Calculated properties

When H at the Σ13 (431) symmetric tilt grain boundary about [-111] in fcc Cu (A = 0.98 nm² per solute) is calculated with RPBE (remark: the same calculation in r2SCAN missed its lab check), the impurity segregation energy at the preferred site with respect to an interstitial position in bulk Cu (negative = exothermic) is -0.16 eV.